HSE06 hybrid DFT predicts that BaSnZrTiO6 (space group F-43m, #216) has a calculated direct gap Eg,dir of 3.770 eV.

DFT-LDA predicts that TaTi3Si3Ge (space group Pm, #6) has an electronic density of states near the Fermi level (within about 0.2 eV) of 0.600 states/eV per atom.